First-principles data

We ran PBEsol (partly with r2SCAN force constants) + T-matrix and Boltzmann transport on a substitutional Al atom in carbon (space group Fd-3m) (charge +1, 2 unpaired electrons, no free-carrier scattering) (remark: the same calculation in r2SCAN missed its lab check on dopants that give free carriers; leaves out scattering by the defect's spin or reorientation; rough, as its spin state depends on the k-points) and found that its phonon thermal conductivity at 300 K and a defect density of 1 × 10¹⁷ cm⁻³ is 2300 W/m-K, its lattice thermal conductivity at 300 K for a defect concentration of 1 × 10¹⁸ cm⁻³ is 2150 W/m-K, its lattice thermal conductivity (LTC) with 1 × 10^19 defects/cm^3 at T = 300 K is 1510 W/m-K, its κ_latt(300 K) at a defect concentration of 1×10²⁰ cm⁻³ is 636 W/m-K and its lattice thermal conductivity at 300 K for a defect concentration of 1 × 10²¹ cm⁻³ is 221 W/m-K.

When La on the C site in 4H-silicon carbide (space group P6_3mc) (4H polytype, hexagonal (h) C site, charge -1, La relaxed off the site, no free-carrier scattering, averaged over directions) is calculated with PBEsol (partly with r2SCAN force constants) + T-matrix and Boltzmann transport (remark: the same calculation in r2SCAN missed its lab check on dopants that give free carriers; the defect's scattering is probably a little low; rough, as it's largely extrapolated to long waves; from a small supercell, whose images affect the defect strongly), the lattice thermal conductivity at 300 K for a defect concentration of 1 × 10²¹ cm⁻³ is 32.3 W/m-K.

When β-silicon nitride (space group P6_3/m) (averaged over directions) is calculated with r2SCAN + Boltzmann transport (3- and 4-phonon and isotope scattering) (remark: this method missed its lab check; this method makes the pure crystal's conductivity far too high), the LTC at 300 K with a 20 nm boundary MFP is 25.0 W/m-K, the LTC at 300 K with a 100 nm boundary MFP is 66.4 W/m-K and the LTC at 300 K with a 1000 nm boundary MFP is 143 W/m-K.

When Fe on the Al site in alpha-alumina (neutral, 5 unpaired electrons, 1e20 defects/cm³, averaged over directions) is calculated with HSE06 (partly with r2SCAN force constants) + T-matrix and Boltzmann transport (remark: the same calculation in r2SCAN missed its lab check; leaves out scattering by the defect's spin or reorientation), the κ_lat at 300 K with the defects modeled as pure mass disorder is 34.6 W/m-K and the κL (300 K, defect IFC perturbation only) is 36.3 W/m-K.

We ran PBEsol (partly with r2SCAN force constants) + T-matrix and Boltzmann transport on In on the B site in zinc-blende boron nitride (neutral, 1e20 defects/cm³) (remark: the same calculation in r2SCAN missed its lab check; from a small supercell, whose images affect the defect strongly) and found that its κ_lat at 300 K with the defects modeled as pure mass disorder is 337 W/m-K and its κL (300 K, defect IFC perturbation only) is 450 W/m-K.

When Cr on the Zn site in indium gallium zinc oxide (space group R3m) (ordered model, charge +2, 2 unpaired electrons, no free-carrier scattering, 1e20 defects/cm³, averaged over directions) is calculated with r2SCAN + T-matrix and Boltzmann transport (remark: this method missed its lab check on dopants that give free carriers; leaves out scattering by the defect's spin or reorientation; the real, disordered material conducts heat much less well), the κ_lat at 300 K with the defects modeled as pure mass disorder is 24.6 W/m-K.

We ran PBEsol (partly with r2SCAN force constants) + T-matrix and Boltzmann transport on Sb on the Ga site in α-gallium oxide (neutral, averaged over directions) (remark: the same calculation in r2SCAN missed its lab check) and found that its phonon thermal conductivity at 300 K and a defect density of 1 × 10¹⁷ cm⁻³ is 15.2 W/m-K, its lattice thermal conductivity at 300 K for a defect concentration of 1 × 10¹⁸ cm⁻³ is 15.2 W/m-K, its lattice thermal conductivity (LTC) with 1 × 10^19 defects/cm^3 at T = 300 K is 14.9 W/m-K, its κ_latt(300 K) at a defect concentration of 1×10²⁰ cm⁻³ is 13.0 W/m-K and its lattice thermal conductivity at 300 K for a defect concentration of 1 × 10²¹ cm⁻³ is 8.12 W/m-K.

When Fe on the In site in cubic indium phosphide (space group F-43m) (neutral, 5 unpaired electrons) is calculated with PBEsol (partly with r2SCAN force constants) + T-matrix and Boltzmann transport (remark: the same calculation in r2SCAN missed its lab check; leaves out scattering by the defect's spin or reorientation), the phonon thermal conductivity at 300 K and a defect density of 1 × 10¹⁷ cm⁻³ is 51.1 W/m-K, the lattice thermal conductivity at 300 K for a defect concentration of 1 × 10¹⁸ cm⁻³ is 50.5 W/m-K, the lattice thermal conductivity (LTC) with 1 × 10^19 defects/cm^3 at T = 300 K is 45.7 W/m-K, the κ_latt(300 K) at a defect concentration of 1×10²⁰ cm⁻³ is 28.3 W/m-K and the lattice thermal conductivity at 300 K for a defect concentration of 1 × 10²¹ cm⁻³ is 12.3 W/m-K.

We ran r2SCAN + T-matrix and Boltzmann transport on a substitutional W atom in diamond-cubic germanium (space group Fd-3m) (neutral, 2 unpaired electrons) (remark: this method missed its lab check; leaves out scattering by the defect's spin or reorientation) and found that its phonon thermal conductivity at 300 K and a defect density of 1 × 10¹⁷ cm⁻³ is 60.3 W/m-K, its lattice thermal conductivity at 300 K for a defect concentration of 1 × 10¹⁸ cm⁻³ is 59.5 W/m-K, its lattice thermal conductivity (LTC) with 1 × 10^19 defects/cm^3 at T = 300 K is 54.1 W/m-K, its κ_latt(300 K) at a defect concentration of 1×10²⁰ cm⁻³ is 36.4 W/m-K and its lattice thermal conductivity at 300 K for a defect concentration of 1 × 10²¹ cm⁻³ is 14.9 W/m-K.

When H on the N site in wurtzite gallium nitride (space group P6_3mc) (neutral, H relaxed off the site, like an interstitial beside a vacancy, 1e20 defects/cm³, averaged over directions) is calculated with HSE06 (partly with r2SCAN force constants) + T-matrix and Boltzmann transport (remark: the same calculation in r2SCAN missed its lab check; from a small supercell, whose images affect the defect strongly), the LTC at 300 K with a 20 nm boundary MFP is 16.1 W/m-K, the LTC at 300 K with a 100 nm boundary MFP is 31.9 W/m-K and the LTC at 300 K with a 1000 nm boundary MFP is 49.9 W/m-K.

We ran r2SCAN + T-matrix and Boltzmann transport on the Fe interstitial in wurtzite aluminum nitride (space group P6_3mc) (neutral, 2 unpaired electrons, averaged over directions) (remark: this method missed its lab check; leaves out scattering by the defect's spin or reorientation) and found that its phonon thermal conductivity at 300 K and a defect density of 1 × 10¹⁷ cm⁻³ is 343 W/m-K, its lattice thermal conductivity at 300 K for a defect concentration of 1 × 10¹⁸ cm⁻³ is 334 W/m-K, its lattice thermal conductivity (LTC) with 1 × 10^19 defects/cm^3 at T = 300 K is 276 W/m-K, its κ_latt(300 K) at a defect concentration of 1×10²⁰ cm⁻³ is 141 W/m-K and its lattice thermal conductivity at 300 K for a defect concentration of 1 × 10²¹ cm⁻³ is 47.2 W/m-K.

We ran r2SCAN + T-matrix and Boltzmann transport on Ti on In's site in zinc-blende InAs (space group F-43m) (charge +1, no free-carrier scattering, 1e20 defects/cm³) (remark: this method missed its lab check on dopants that give free carriers; the defect's scattering is probably a little low; the host's gap nearly or wholly closes in this functional) and found that its κL (300 K, defect IFC perturbation only) is 17.0 W/m-K.

We ran PBEsol (partly with r2SCAN force constants) + T-matrix and Boltzmann transport on Au on the Sn site in tetragonal rutile tin dioxide (charge +1, no free-carrier scattering, 1e20 defects/cm³, averaged over directions) (remark: the same calculation in r2SCAN missed its lab check on dopants that give free carriers) and found that its κ_lat at 300 K with the defects modeled as pure mass disorder is 33.6 W/m-K.

We ran HSE06 (partly with r2SCAN force constants) + T-matrix and Boltzmann transport on In on the Be site in bromellite (beryllium oxide) (charge -1, no free-carrier scattering, 1e20 defects/cm³) (remark: the same calculation in r2SCAN missed its lab check on dopants that give free carriers; the defect's scattering is probably a little low; from a small supercell, whose images affect the defect strongly) and found that its κL (⊥ c, 300 K) is 104 W/m-K and its κL ∥ c at 300 K is 114 W/m-K.

When Ga on the Zn site in wurtzite zinc oxide (space group P6_3mc) (charge +1, no free-carrier scattering, averaged over directions) is calculated with HSE06 (partly with r2SCAN force constants) + T-matrix and Boltzmann transport (remark: the same calculation in r2SCAN missed its lab check on dopants that give free carriers; the defect's scattering is probably a little low), the phonon thermal conductivity at 300 K and a defect density of 1 × 10¹⁷ cm⁻³ is 54.1 W/m-K, the lattice thermal conductivity at 300 K for a defect concentration of 1 × 10¹⁸ cm⁻³ is 54.1 W/m-K, the lattice thermal conductivity (LTC) with 1 × 10^19 defects/cm^3 at T = 300 K is 53.7 W/m-K, the κ_latt(300 K) at a defect concentration of 1×10²⁰ cm⁻³ is 50.0 W/m-K and the lattice thermal conductivity at 300 K for a defect concentration of 1 × 10²¹ cm⁻³ is 33.6 W/m-K.

We ran HSE06 (partly with r2SCAN force constants) + T-matrix and Boltzmann transport on Cr on the B site in cubic boron arsenide (charge +1, 2 unpaired electrons, no free-carrier scattering) (remark: the same calculation in r2SCAN missed its lab check on dopants that give free carriers; leaves out scattering by the defect's spin or reorientation; from a small supercell, whose images affect the defect strongly) and found that its phonon thermal conductivity at 300 K and a defect density of 1 × 10¹⁷ cm⁻³ is 1580 W/m-K, its lattice thermal conductivity at 300 K for a defect concentration of 1 × 10¹⁸ cm⁻³ is 1250 W/m-K, its lattice thermal conductivity (LTC) with 1 × 10^19 defects/cm^3 at T = 300 K is 498 W/m-K and its κ_latt(300 K) at a defect concentration of 1×10²⁰ cm⁻³ is 125 W/m-K.